ωB97M-V/SMD//B3LYP-D4 predicts that Si(GeH3)2(OH)-GeH3 + NH4⁺/F⁻ (aqueous Si–Ge cleavage, SiGe cluster model) (microsolvated by 3 additional H2O, c(preassociated etchant) = 1 mol/L, associative path) (remark: this method missed its lab check) has an electronic complexation energy (reactant complex minus separated reactants) of -47.7 kJ mol⁻¹, a ΔE_elec of the first intermediate (adduct) vs. separated reactants of -37.0 kJ mol⁻¹, a ΔE_elec of the Si–Ge bond-breaking transition state TS2 vs. separated reactants of -22.6 kJ mol⁻¹, an electronic energy ΔE of intermediate 2 (after bond scission, with a new group bound to the centre) referenced to the free reactants of -26.1 kJ mol⁻¹, an electronic energy of the hydrogen-transfer transition state (TS3) referenced to the infinitely separated reactants of -5.7 kJ mol⁻¹ and an electronic energy ΔE of the product complex referenced to the free reactants of -101.4 kJ mol⁻¹.